First-principles data

Formula, Space group, Case, measured, Method, VBM depth below vacuum [eV]
monoclinic Bi₂Sb₂S₃Te₃, #10, "atomically thin sheet, 2L", -, rVV10, 5.32
(110)-oriented half-Heusler TiNiGe surface, #216, film 11.9 angstroms in thickness, -, DFT-PBEsol, 4.22
ScInS3, Cmc21, "sheet, 2 layers", -, r2SCAN+rVV10, 6.75
In4GaP5, I-4m2, "(100) surface, 8.2 Å film", -, HSEsol, 5.66
(001)-oriented tetragonal K₂CdGeSe₄ surface, #121, film 16.9 angstroms in thickness, -, r2SCAN+D3(BJ)-ATM, 5.59
(010)-oriented orthorhombic Cd₅S₃SeTe surface, #44, film 6.4 angstroms in thickness, -, DFT-PBEsol, 5.25
monoclinic SnTeS₄, #12, "atomically thin sheet, 2L", -, DFT (LDA), 5.96
(100)-oriented tetragonal ZnTe surface, #136, film 14.8 angstroms in thickness, "ZnTe (cubic): ionisation energy 5.76 eV (298 K, photoelectric threshold)", vdW-DF2, 5.53
(11-20)-oriented trigonal SrInAlGe₂ surface, #156, film 6.5 angstroms in thickness, -, DFT-HSE06, 4.02
(100)-oriented monoclinic InGa₂Al₃P₆ surface, #5, film 11.7 angstroms in thickness, -, DFT-r2SCAN, 5.84
NaAuO2, Cmcm, "(100) surface, 9.0 Å film", -, DFT-HSE06, 5.59
(11-20)-oriented rhombohedral Li₄SrAs₂ surface, #166, film 4.4 angstroms in thickness, -, DFT-r2SCAN, 3.01